Computed values

Compound, Space group, System, Theory, Remark, Specific surface energy [J/m²]
La3Ag3In, P-1, "(001) facet, 14.6 Å thick film", DFT (r2SCAN), -, 0.81
strontium selenate (SrSeO4), Cmcm, "(001) facet, 11.3 Å thick film", DFT (PBEsol), -, 0.30
Sr2CdO3, P-3m1, "(11-20) surface, 10.6 Å film", SevenNet-0 (machine-learned potential), -, 0.91
HfTi4N5, I4/mmm, "(110) surface, 6.4 Å film", TM, doubtful: it includes the strain energy of another functional's geometry, 1.63
NbMoGe4, C2/m, "(110) facet, 9.3 Å thick film", HSE03, doubtful: it includes the strain energy of another functional's geometry, 1.78
CaRhGa3, I4mm, "(100) surface, 6.3 Å film", hybrid DFT (HSE06), doubtful: it includes the strain energy of another functional's geometry, 1.01
Mg4In2N, I4_1/amd, "(110) facet, 6.2 Å thick film", DFT (r2SCAN), -, 1.02
Sc2CrC2, C2/m, "(001) facet, 22.0 Å thick film", DFT (r2SCAN), -, 2.13
AlBiS2, P2/c, "(110) facet, 9.6 Å thick film", DFT (r2SCAN), -, 0.53
LaPd2Ga, P6_3/mmc, "(10-10) facet, 11.4 Å thick film", MACE-MPA-0 (machine-learned potential), -, 1.23
Hg2ZnSTe2, I-4m2, "(100) facet, 6.5 Å thick film", PET-OMAD-S+D3(BJ) (machine-learned potential), -, 0.47
TaRh3, R-3m, "(0001) surface, 4.4 Å film", hybrid DFT (HSE06), doubtful: it includes the strain energy of another functional's geometry, 2.46
BaRuZnP, P4/nmm, "(100) facet, 5.9 Å thick film", DFT (r2SCAN), -, 0.93
WCo2Ni, I-4m2, "(100) facet, 5.3 Å thick film", EAM (force field), -, 2.15
Ti4VN4, I4/m, "(001) facet, 8.4 Å thick film", DFT (LDA), doubtful: it includes the strain energy of another functional's geometry, 1.92
CoV, Pm-3m, "(110) facet, 12.1 Å thick film", SevenNet-l3i5 (machine-learned potential), -, 2.46
PtPd4Cu4, I4/mmm, "(001) facet, 7.4 Å thick film", r2SCAN+rVV10, doubtful: it includes the strain energy of another functional's geometry, 2.07
Pd3Te, I-4, "(110) facet, 14.4 Å thick film", hybrid DFT (HSE06), doubtful: it includes the strain energy of another functional's geometry, 0.59
Sc4Zn3Al, R-3m, "(11-20) facet, 7.0 Å thick film", HSE12, doubtful: it includes the strain energy of another functional's geometry, 1.48
ordered InTe0.5Se0.5, R-3m, "(11-20) facet, 8.5 Å thick film", DFT (LDA), doubtful: it includes the strain energy of another functional's geometry, 0.46
RhAsS, Pca21, "(010) surface, 17.3 Å film", hybrid DFT (HSE06), -, 1.60
ferrous pyrophosphate (Fe2P2O7), C2/m, "(010) facet, 8.0 Å thick film", DFT (r2SCAN), -, 0.46
silver astatide (AgAt), F-43m, "(110) facet, 14.1 Å thick film", PET-MAD-S 1.6 (machine-learned potential), -, -0.07
Li2HCl, R-3m, "(11-20) facet, 8.3 Å thick film", DFT (LDA), doubtful: it includes the strain energy of another functional's geometry, 0.45